r2SCAN with HSE06 band edges run on LaTa3O9 [C2/m], magnesium dopant on a lanthanum site (Mg_La), optimal growth conditions for forming the defect (remark: further charges may be stable) finished: formation energy with the Fermi level at midgap = 1.86 eV
r2SCAN+rVV10 with HSE06 band edges run on Cd5TeS4 [I-4m2], tellurium vacancy (V_Te), optimal growth conditions for forming the defect finished: formation energy with the Fermi level at midgap = 1.13 eV
r2SCAN with HSE06 band edges run on Zn2SiO4 [I-42d], N on O's site, in the growth that favours it most finished: formation energy with the Fermi level at midgap = 2.17 eV
r2SCAN with HSE06 band edges run on Ba3SiO5 [I4/mcm], Ba vacancy, site 8h at 0.18 0.68 0, in the growth that favours it most (remark: further charges may be stable) finished: formation energy with the Fermi level at midgap = -0.74 eV
r2SCAN with HSE06 band edges run on LuTaO4 [I41/a], tantalum-on-lutetium antisite defect (Ta_Lu), optimal growth conditions for forming the defect (remark: further charges may be stable) finished: formation energy with the Fermi level at midgap = -1.38 eV
r2SCAN+rVV10 with HSE06 band edges run on Mg4ZnSe5 [R3m], interstitial Mg, in the growth that favours it most (remark: further charges may be stable) finished: formation energy with the Fermi level at midgap = 1.24 eV
r2SCAN+rVV10 with HSE06 band edges run on Zr3Sn2Se8 [C2/m], nitrogen dopant on a selenium site (N_Se), most favourable growth environment for this defect, position 4i, (x, y, z) = (0.11, 0, 0.4) finished: formation energy with the Fermi level at midgap = 0.81 eV
r2SCAN with HSE06 band edges run on Na2HfSi2O7 [P-1], phosphorus dopant on a silicon site (P_Si), most favourable growth environment for this defect, position 2i, (x, y, z) = (0.19, 0.56, 0.66) finished: formation energy with the Fermi level at midgap = -0.24 eV
r2SCAN with HSE06 band edges run on Cu3PS4 [Pmn21], As on S's site, site 4b at 0.24 0.67 0.62, in the growth that favours it most finished: formation energy with the Fermi level at midgap = 0.76 eV
r2SCAN with HSE06 band edges run on marcasite-type FeP2 [Pnnm], Ge on P's site, in the growth that favours it most finished: formation energy with the Fermi level at midgap = 1.21 eV
r2SCAN with HSE06 band edges run on LuBi3O6 [R-3], chlorine dopant on an oxygen site (Cl_O), 18f site at (0.02, 0.17, 0.87), most favorable growth conditions for the defect (remark: further charges may be stable) finished: formation energy with the Fermi level at midgap = 1.43 eV
r2SCAN with HSE06 band edges run on CdPtGeO5 [C2/c], oxygen vacancy (V_O), 8f (0.11, 0.21, 0.62), at equilibrium with the competing phases the host would decompose into (remark: further charges may be stable) finished: formation energy with the Fermi level at midgap = 2.40 eV